PBE0-D3(BJ)/SMD//B3LYP-D4 with no outer waters predicts that the aqueous conversion of [Co(C3H4N2)(OH)(H2O)4]²⁺ (octahedral, singlet, ligand bound by 1 ring N, protonated at ring N) to [Co(C3H3N2)(H2O)5]²⁺ (octahedral, quintet, ligand bound by 1 ring N) (balanced by liquid water; ligand, in any protonation state: pyrazole) (remark: not checked against measurements) has a standard Gibbs energy change at 25 °C of 5.2 kJ/mol.
HSE06-D3(BJ)//r²SCAN+rVV10 predicts that the reaction N-H* + Ru(tmm)(CO)3 → N-Ru(CO)3(tmm·H)* (Ru(tmm)(CO)3 = tricarbonyl(trimethylenemethane)ruthenium) at a full inhibitor layer of CF3COOH (bound by CF3COOH + NH2* → C2O2F3* + NH3; 3.4 per nm²), less one molecule per cell, on amorphous Si3N4 with 4.3 NH2 and 4.3 NH per nm² (1.16 nm² cell) (remark: not checked against measurements; from a constrained structure, not a true saddle; its edge-sharing tetrahedra may be unusually reactive; one patch of a glass that a learned potential made; the slab has a lower form; the true top may be higher) has a transition-state energy (relative to the separated reactants) of 0.60 eV, an activation barrier (from the adsorbed state) of 1.27 eV and a shift of the transition-state energy by the inhibitor (inhibited less uninhibited surface, each at its best site) of 0.25 eV.
PBEsol on HSE06 geometries gives a V(N)-Mg(Ga) pair in GaN (charge +1, spin 1/2, about Cs symmetry, nucleus: N with 4 Ga at 1.90 to 1.97 Å, 1.9 Å from the atom with the most spin, mean of 2 alike) (remark: this charge is never the stable one) an isotropic ¹⁴N hyperfine coupling a of 5.31 MHz, an axial ¹⁴N hyperfine coupling b (A∥ = a + 2b) of 1.49 MHz, a quadrupole coupling eQVzz/h of ¹⁴N of 0.68 MHz and a net spin on the atom (in its Voronoi cell) of 0.030 electrons.
vdW-DF2 gives atomic Cl adsorbed on Pt(111), with a quarter layer of O in fcc hollows (2×2) (coverage of 0.94 nm⁻²) (remark: not checked against measurements) an adsorption energy (negative if bound) of -2.17 eV and an adsorption energy (against half a free Cl2 molecule) of -1.03 eV.
r²SCAN gives an O atom (bonded to 1 In and 3 Ga; 2.48 Å from the defect) at interstitial H (charge -1; as a hydroxyl; nearest metals Zn at 2.5 Å, Ga at 2.7 Å, Ga at 2.8 Å, Zn at 2.8 Å and In at 2.9 Å) in non-crystalline InGaZnO4 formed by cooling at 3 kelvin per picosecond (remark: not checked against measurements; a learned potential made the glass; metals trap two of the electrons, and in HSE06 such forms are almost never as stable as charge +1; without the cell's charged background, about 0.2 eV higher per unit of positive charge; with the core hole its sign may differ) an initial-state O 1s binding-energy shift (relative to its element's mean in the defect-free film) of -0.19 eV and an initial-state O 1s binding-energy shift (relative to the same atom without the defect) of 0.06 eV.
ωB97M-V//ωB97X-D3(BJ) predicts that the gas-phase dissociative electron attachment e⁻ + SiCl3(NHtBu) → SiCl3⁻ + NHtBu (remark: not checked against measurements) has a thermochemical threshold energy at 0 K of 1.53 eV.
scalar-relativistic MP2 gives a neutral C atom interacting with a neutral Nb atom in vacuum (lowest state found, head-on (180° c.m. scattering), c.m. energies) (remark: not checked against measurements) a distance of closest approach (at 1 eV) of 1.285 Å, a distance of closest approach (at 3 eV) of 1.248 Å, a distance of closest approach (at 10 eV) of 1.154 Å, a distance of closest approach (at 30 eV) of 1.012 Å, a distance of closest approach (at 100 eV) of 0.809 Å and a distance of closest approach (at 300 eV) of 0.605 Å.
GGA-PBEsol gives interstitial C at the coincidence interface of C54 TiSi2(001) with Si-terminated 3C-SiC(111) (one solute atom per 0.59 nm², matched at 3:7 surface cells, rotated by 10.7°, SiC strained by 1.6% and 1%, with a the shortest axis and c the longest) (remark: the same calculation in r2SCAN missed its lab check; an idealized interface, with no sites tried inside the SiC) a Rice-Wang change in the work of separation per solute atom (negative if embrittling) (solute on the TiSi2 fracture surface) of -0.50 eV.
HSE06 on r²SCAN+rVV10 geometries predicts that Y-substituted wurtzite AlN (16.7% cation-site substitution) (film orientation (0001), biaxial strain +2%, one Al40Y8N48 SQS, switching path: uniform, via layered hexagonal) (remark: not checked against measurements) has a switching barrier of 270.9 meV per formula unit.
r²SCAN-D4/SMD//B3LYP-D4 with no outer waters predicts that the ligand substitution reaction [Mn(H2O)6]³⁺ + NH3 → [Mn(NH3)(H2O)5]³⁺ + H2O in water (remark: the same calculation in ωB97M-V/SMD missed its lab check; the method's mean absolute error on like measurements is 8.8 log units) has a log10 of the binding constant at 25 °C of 11.4.
HSE06 (relaxed in HSE06) predicts that one F atom replacing one O atom in amorphous In-Ga-Zn oxide (In:Ga:Zn atomic ratio 1:4:1) (O site, pre-defect bonds to Ga of 1.88/1.89/2.00 Å, E_F = E_C, vs. ½F2 and ½O2) (remark: a learned potential made the glass; not checked against measurements; one site in one model; may include the glass's own relaxation; the ion has left its site, so it's more like an interstitial near a neutral vacancy; includes a lasting rearrangement of the glass) has a formation energy (charge -1) of 0.51 eV.
PBE0-D3(BJ)//ωB97X-D3(BJ) predicts that the gas-phase dissociation InCl(OEt) → In(OEt) + Cl (remark: not checked against measurements) has a bond dissociation energy at 0 K of 2.11 eV.
rev-vdW-DF2 gives a 5-atom Ni cluster on α-cristobalite SiO2(101) with 4.9 F per nm² (lowest form found, unreacted with the surface) (remark: the same calculation in r2SCAN+rVV10 missed its lab check; an atom lies within the surface; includes the cost of raising sunken adatoms to the surface) a binding energy per atom against isolated adatoms (positive if bound) of 1.49 eV and an energy to detach one atom as an isolated adatom of 2.04 eV.
r²SCAN+rVV10 predicts that TiO2 (anatase, 8 f.u.) with Nd on 1 of the Ti sites and F on 1 of the O sites (minimum-energy configuration among those examined, no residual stress, sp. gr. Cm) (remark: not checked against measurements) has a shortest lattice constant of 3.769 Å, a middle lattice constant of 3.784 Å, a longest lattice constant of 10.283 Å, a volume per formula unit of 36.65 Å³ and a largest displacement from an ideal site of 0.81 Å.
RPBE + Boltzmann transport predicts that CaPt5 in P6/mmm (remark: the same calculation in r2SCAN missed its lab check) has a phonon-limited resistivity at 295 K (along a) of 22.2 μΩ cm, a phonon-limited resistivity at 295 K (along c) of 14.7 μΩ cm and a phonon-limited resistivity at 295 K (averaged over directions) of 19.0 μΩ cm.
RPBE on r²SCAN+rVV10 geometries predicts that one Ni atom on free-standing pristine monolayer 1T-ZrS2 (remark: the same calculation in r2SCAN+rVV10 missed its lab check) has a binding energy (at its deepest site, against the free atom, positive if bound) of 3.96 eV and an energy relative to the free atom (at the transition state for passing through) of -1.61 eV.
RPBE on r²SCAN geometries predicts that Al dissolved in MoP in P-6m2 (chemical potentials bounded by the elemental phases or spontaneous vacancy formation, competing compounds not considered) (remark: the same calculation in r2SCAN missed its lab check) has an equilibrium activation energy of diffusion by P vacancies, from its most stable site (Mo-rich) of 3.37 eV and an equilibrium activation energy of diffusion by P vacancies, from its most stable site (P-rich) of 5.23 eV.
HSE06-D3(BJ)//r²SCAN+rVV10 with a ωB97M-V cluster correction predicts that the etch step (*Ge)SiF3 + HF(g) → *GeH + SiF4(g) (HF breaking the last Si-Ge back bond; once the site has reacted with 2 F2; Ge in place of two of the site's Si neighbours) on Si(100)-(2×1) passivated with one F per dimer atom (two per dimer) (periodic surface cell, 1.18 nm² in area) (remark: not checked against measurements) has an adsorption energy before reaction (negative if bound) of -0.24 eV.
CCSD(T)//ωB97X-D3(BJ) gives the gas-phase reaction between RuO4 and SiH4 yielding the addition product RuO2(SiH3O)(OH) (remark: not checked against measurements) a reaction enthalpy at 298 K of -275.3 kJ/mol.
ωB97M-V//ωB97X-D3(BJ) gives dissociative ionization of gaseous BBrI into BI + Br⁺ + 2 e⁻ by electron impact (remark: not checked against measurements) a thermochemical threshold energy at 0 K of 14.52 eV.
r²SCAN predicts that a molecule of O2 occupying an interstice in an amorphous oxide of In and Ga in the atomic ratio 3:1 (site beside a cavity, triplet O2 when q = 0, no metal–O bond at either end, n-type limit with E_F at the CBM, vs. O2 gas) (remark: a learned potential made the glass; not checked against measurements, and a related check on crystals missed; without dispersion; one site in one model) has a formation energy (charge 0) of 0.93 eV, a formation energy (charge -1) of 0.83 eV and a formation energy (charge -2) of 0.66 eV.
HSE predicts that F(O) in α-Ga2O3 (net charge +1 e) has a distance from F to Ga (the 2 nearest Ga) of 2.03 Å, a stretching force constant between F and Ga (the 2 nearest Ga) of 1.8 eV/Å², a distance from F to Ga (the 3rd to 4th nearest Ga) of 2.29 Å and a stretching force constant between F and Ga (the 3rd to 4th nearest Ga) of -0.9 eV/Å².
DFT-LDA gives HfO2:Te (Pca2₁, Te on 3.12% of cation sites) (unstressed, a single quasi-random Hf31TeO64 supercell, uniform P reversal in which polar and spacer layers trade places) (remark: not checked against measurements) a switching barrier of 132.2 meV per formula unit, an energy of the reversed state relative to the start, with the dopants left in place of 0.0 meV per formula unit and a spontaneous polarization (half the charge switched along c) of 54.8 μC/cm².
LAK ΔSCF on r²SCAN geometries predicts that an O atom (neighbours Zn at 1.95 Å (which has 4 O), Zn at 2.03 Å (4 O), Zn at 2.10 Å (4 O), In at 2.12 Å (4 O); 2.12 Å from the defect) at an O vacancy (charge +2; the missing O was bonded to 2 In and 2 Zn; nearest metals Zn at 2.0 Å, Zn at 2.4 Å, In at 2.4 Å, In at 2.7 Å and Zn at 3.0 Å) in amorphous multicomponent oxide with In, Ga and Zn cations in a mole ratio of 5:1:6 (remark: not checked against measurements; a learned potential made the glass; without the cell's charged background, about 0.2 eV higher per unit of positive charge) has a core-level O 1s binding-energy shift (relative to its element's mean in the defect-free film) of 0.37 eV.
r²SCAN+rVV10 gives adsorbed BCl3 on clean NiAl(110) (molecular adsorption, coverage 1.08 nm⁻²) a net Bader charge on the adsorbate of -0.96 e and a work function change on adsorption of 0.29 eV.
r²SCAN+rVV10 gives a C atom (in C5HF6O2, which has no bond to the surface; bonded to H and 2 C) of reacted hexafluoroacetylacetone (enol) (split into C5HF6O2 (with no bond to the surface) and H (on N)) on amorphous Si2N2O with 1.7 NH2, 3.4 OH and 3.4 NH per nm² (surface coverage 0.85 nm⁻²) (remark: one small patch, and a learned potential made the glass; the surface is metastable, as it has a lower form; other products may be lower) a bond length C-H of 1.08 Å, a shortest bond length C-C of 1.39 Å, a longest bond length C-C of 1.41 Å and a height above the adsorbate-free surface's top heavy atom of 1.8 Å.
r²SCAN+rVV10 predicts that C adatom defect on a suspended 1T-PtSe2 monolayer (remark: depends on the cell's size; the same atoms are lower as another defect; not checked against measurements) has a binding energy of the free neutral atom to the sheet (positive if bound) of 3.41 eV.
r²SCAN gives an O atom (bonded to 4 In; 3.84 Å from the defect) at interstitial H (charge +1; as a hydroxyl; nearest metals In at 2.6 Å, In at 2.6 Å, Ga at 2.7 Å, In at 3.1 Å and Zn at 3.2 Å) in amorphous In-Ga-Zn oxide (In:Ga:Zn = 10:1:1) (remark: such values missed their lab check; a learned potential made the glass) a quadrupole coupling C_Q of ¹⁷O of 1.31 MHz and a field-gradient asymmetry η of 0.59.
r²SCAN+rVV10 gives Yb-substituted wurtzite AlN (8.33% cation-site substitution) (unstressed single-domain crystal, disorder represented by a single Al44Yb4N48 quasirandom cell) (remark: this method missed its lab check) a piezoelectric constant d33 of 7.3 pm/V, a piezoelectric constant d31 of -3.0 pm/V, a piezoelectric constant d15 of -2.8 pm/V and a piezoelectric constant d33,f of a clamped film (along c) of 5.22 pm/V.
optB88-vdW//rev-vdW-DF2 gives the (001) surface of VAl3 in I4/mmm (outer planes as cut: Al2/AlV/Al2/AlV at depths of 0.0/2.1/4.1/6.2 Å, axes: 3.8 × 3.8 × 8.3 Å) (remark: not checked against measurements) a work function of 4.38 eV.
DFT-LDA gives tetragonal (P42/nmc) Hf0.5Zr0.5O2 with Ca on 3.12% of the cation sites, compensating vacancies on 1.56% of the O sites and uncompensated vacancies on 3.12% of the O sites (stress-free, one quasi-random Zr16Hf15CaO61 cell) (remark: the same calculation in r2SCAN+rVV10 missed its lab check; functionals disagree widely) a mean static permittivity (at fixed strain) of 48.4, a lowest principal static permittivity (at fixed strain) of 21.7, a middle principal static permittivity (at fixed strain) of 46.2 and a highest principal static permittivity (at fixed strain) of 77.2.
ωB97M-V//ωB97X-D3(BJ) predicts that the gas-phase dissociation TeOBr2⁻ → TeOBr + Br⁻ (remark: not checked against measurements) has a dissociation energy at 0 K of 1.58 eV.